DFT results

- InVO3 (space group R3c, rhombohedral), [0001] axis strained uniaxially by -1.2%: LAK density of states within about 0.2 eV of the Fermi level 0.096 states/eV per atom, spin polarisation near the Fermi level 99.83 %, largest spin moment on one atom 1.835 μB
- rock-salt NbC (space group Fm-3m), -1.6% biaxial strain in the (001) plane: DFT (PBE) density of states within about 0.2 eV of the Fermi level 0.349 states/eV per atom, mean Fermi velocity 8.363 10⁵ m/s
- TiNiGe2 (space group Pmn21, orthorhombic), (001)-plane biaxial strain: -0.75%: DFT (r2SCAN) density of states within about 0.2 eV of the Fermi level 0.440 states/eV per atom, energy relative to the unstrained cell 1.530 meV/atom, mean in-plane stress, positive in tension -1.873 GPa
- HfTi3Si3Ge (space group Pm, monoclinic): DFT (r2SCAN) density of states within about 0.2 eV of the Fermi level 0.274 states/eV per atom
- VNbSiN (space group R3m, rhombohedral): DFT (PBE) density of states within about 0.2 eV of the Fermi level 0.947 states/eV per atom, mean Fermi velocity 2.964 10⁵ m/s
- La2RuAlO6 (space group P4/mmm, tetragonal), pressurized to 4 GPa: DFT (PBE) density of states within about 0.2 eV of the Fermi level 0.276 states/eV per atom
- Pd2Ir2GeSi (space group P-6m2, hexagonal): DFT (LDA) density of states within about 0.2 eV of the Fermi level 0.494 states/eV per atom
- HfTiN2 (space group Pmmn), +1.5% biaxial strain in the (001) plane: DFT (PBE) density of states within about 0.2 eV of the Fermi level 0.374 states/eV per atom
- BaGe (space group Cmcm): DFT (PBE) density of states within about 0.2 eV of the Fermi level 0.316 states/eV per atom, mean Fermi velocity 3.603 10⁵ m/s, Drude plasma energy (mean over directions) 2.028 eV, resistivity times mean free path, ρλ (mean over directions) 55.47 10⁻¹⁶ Ω m²
- hcp La (space group P63/mmc, hexagonal): PBEsol+SOC density of states within about 0.2 eV of the Fermi level 1.967 states/eV per atom, mean Fermi velocity 3.309 10⁵ m/s
- SnVMoSe6 (space group P3m1, trigonal): r2SCAN+rVV10 (remark: doubtful) density of states within about 0.2 eV of the Fermi level 0.354 states/eV per atom, spin polarisation near the Fermi level 53.29 %
- FePtPd2 (space group Fm-3m, cubic): DFT (PBEsol) density of states within about 0.2 eV of the Fermi level 0.824 states/eV per atom, mean Fermi velocity 2.966 10⁵ m/s, spin polarisation near the Fermi level -20.55 %, largest spin moment on one atom 3.172 μB
- HfTi4N5 (space group R-3m): DFT (PBEsol) density of states within about 0.2 eV of the Fermi level 0.400 states/eV per atom
- TiSn2S3Se3 (space group P3m1, trigonal), pressurized to 0.5 GPa: rev-vdW-DF2 density of states within about 0.2 eV of the Fermi level 0.106 states/eV per atom
- ZnCu2SnO4 (space group P4mm, tetragonal): rev-vdW-DF2 (remark: doubtful) density of states within about 0.2 eV of the Fermi level 0.283 states/eV per atom
- GdRu2 (space group Fd-3m, cubic), (001)-plane biaxial strain: +2.4%: DFT (LDA) density of states within about 0.2 eV of the Fermi level 1.107 states/eV per atom, spin polarisation near the Fermi level 12.14 %, largest spin moment on one atom 6.784 μB, energy relative to the unstrained cell 5.882 meV/atom, mean in-plane stress, positive in tension 2.327 GPa
- Hf2ZrC2N (space group P3m1, trigonal): r2SCAN+rVV10 density of states within about 0.2 eV of the Fermi level 0.153 states/eV per atom
- Ti2CN (space group P4/mmm), +1.5% biaxial strain in the (100) plane: DFT (PBEsol) density of states within about 0.2 eV of the Fermi level 0.314 states/eV per atom, mean Fermi velocity 6.013 10⁵ m/s, energy relative to the unstrained cell 7.928 meV/atom, mean in-plane stress, positive in tension 8.843 GPa
- CdSnO2 (space group P4/nmm), at 6 GPa: DFT (PBEsol) density of states within about 0.2 eV of the Fermi level 0.190 states/eV per atom
- Au2AgSn (space group P-6m2): DFT (PBEsol) density of states within about 0.2 eV of the Fermi level 0.508 states/eV per atom
- Ag2Al3 (space group P-3m1, trigonal), ε = -4.5% along [0001], all other strain components zero: DFT (r2SCAN) density of states within about 0.2 eV of the Fermi level 0.248 states/eV per atom, energy relative to the unstrained cell 24.34 meV/atom, uniaxial stress, positive in tension -10.91 GPa
- HfZr (space group P-6m2), -4.5% biaxial strain in the (0001) plane: DFT (r2SCAN) density of states within about 0.2 eV of the Fermi level 0.838 states/eV per atom, mean Fermi velocity 3.378 10⁵ m/s, energy relative to the unstrained cell 61.83 meV/atom, mean in-plane stress, positive in tension -9.551 GPa
- B2 HfPd: DFT (PBEsol) density of states within about 0.2 eV of the Fermi level 0.904 states/eV per atom, mean Fermi velocity 5.586 10⁵ m/s
- FeBN2 (space group P-3m1), at 4 GPa: r2SCAN+rVV10 density of states within about 0.2 eV of the Fermi level 0.434 states/eV per atom
- GdPt4In (space group F-43m, cubic), (001)-plane biaxial strain: +1.5%: WC density of states within about 0.2 eV of the Fermi level 0.568 states/eV per atom, spin polarisation near the Fermi level -1.65 %, largest spin moment on one atom 6.905 μB
- AgScSe2 (space group P4/mmm, tetragonal): DFT (LDA) density of states within about 0.2 eV of the Fermi level 0.343 states/eV per atom, mean Fermi velocity 5.070 10⁵ m/s
- PdNi (space group R-3m, rhombohedral), [11-20] axis strained uniaxially by -1.5%: WC density of states within about 0.2 eV of the Fermi level 1.673 states/eV per atom, mean Fermi velocity 2.764 10⁵ m/s, spin polarisation near the Fermi level -79.05 %, largest spin moment on one atom 0.809 μB
- NiPtAl5 (space group R3m, rhombohedral): DFT (PBEsol) density of states within about 0.2 eV of the Fermi level 0.400 states/eV per atom
- Fe5NiSnGe (space group Amm2, orthorhombic): DFT (PBEsol) density of states within about 0.2 eV of the Fermi level 0.699 states/eV per atom, spin polarisation near the Fermi level -17.64 %, largest spin moment on one atom 2.306 μB
- MnFeP2Te6, two-dimensional (2D) nanosheet: optB86b-vdW density of states within about 0.2 eV of the Fermi level 0.388 states/eV per atom, spin polarisation near the Fermi level 23.20 %, largest spin moment on one atom 3.849 μB
- CoAgZn2 (space group P4/mmm, tetragonal), (001)-plane biaxial strain: +0.5%: DFT (PBEsol) (remark: doubtful) density of states within about 0.2 eV of the Fermi level 0.492 states/eV per atom
- CaCdSn2 (space group P4/mmm): RPBE density of states within about 0.2 eV of the Fermi level 0.402 states/eV per atom